O-vacancy defect near the interface of an amorphous Al2O3 film on amorphous InGaZn4O7, 5.0 Å into the amorphous InGaZn4O7 from interface 1, at a site bonded to 1 Ga + 3 Zn
functional: DFT (r2SCAN)
remark: one site in one model; the glass itself may hold the carrier; includes a wider rearrangement of the stack; a lower structure may be missing; the same calculation in HSE06 missed its lab check
(+2/0) charge transition level above the VBM of amorphous InGaZn4O7: 0.89 eV

gas-phase dissociative attachment (e + Si3Cl8 → SiCl3 + Si(SiCl3)Cl2⁻), parent molecule: octachlorotrisilane
functional: ωB97M-V//ωB97X-D3(BJ)
remark: not checked against measurements
Eth (thermochemical, 0 K): 0.02 eV

Langmuir–Hinshelwood step H2* + F* → HF* + H* on the (110) surface of Mo precovered with 10.7 F per nm², 1.12 nm² cell
functional: optB88-vdW//rev-vdW-DF2
remark: the same calculation in rev-vdW-DF2 missed its lab check on clean surfaces' barriers; an adsorbed state may be short-lived; the layer has a lower arrangement that the search missed
reverse Ea relative to isolated adsorbed products: 0.71 eV

hexagonal BN, carbon-on-boron substitution (C_B), at the measured lattice, charge 0, spin 1/2, about C3v symmetry, nucleus: B with 3 N at 1.44 to 1.45 Å, 4.33 Å from the atom with the most spin, mean of 3 alike
functional: PBEsol on HSE06 geometries
isotropic ¹¹B hyperfine coupling constant: 0.74 MHz
axial part b of the boron-11 hyperfine tensor (where A∥ = a + 2b): -0.48 MHz
¹¹B quadrupolar coupling constant CQ: 3.40 MHz
∫(ρ↑ − ρ↓) dV over the atom's Voronoi cell: 0.009 electrons

stack of monoclinic HfO2(010) between Mo(110) electrodes, interface 2
functional: LAK
remark: one small model of the interface; the same calculation in HSE06 failed its lab check
electron injection barrier from the gate Fermi level into the oxide conduction band: 1.28 eV

O⁻ formation from gaseous RuOCl4 by electron-induced ion-pair dissociation, leaving RuCl4⁺
functional: CCSD(T)//ωB97X-D3(BJ)
remark: not checked against measurements; some of this molecule's thresholds have a large triples correction
Eth (thermochemical, 0 K): 11.71 eV

wurtzite Al0.75Sc0.25N with substitutional Ca (2.08% of cations) and substitutional O (2.08% of anions), stress-free, one quasi-random Al35Sc12CaN47O cell
functional: DFT-PBEsol
longitudinal wave velocity along the c axis at constant electric displacement: 8.93 km s⁻¹

Ar + Ta system (two neutral atoms in free space), lowest electronic state found, spin-unrestricted
functional: scalar-relativistic Hartree-Fock
remark: unlike r2SCAN's
difference between the numbers of majority- and minority-spin electrons at 0.4 Å: 3
difference between the numbers of majority- and minority-spin electrons at 0.45 Å: 3
difference between the numbers of majority- and minority-spin electrons at 0.5 Å: 3
difference between the numbers of majority- and minority-spin electrons at 0.9 Å: 3
difference between the numbers of majority- and minority-spin electrons at 1 Å: 3
difference between the numbers of majority- and minority-spin electrons at 1.1 Å: 5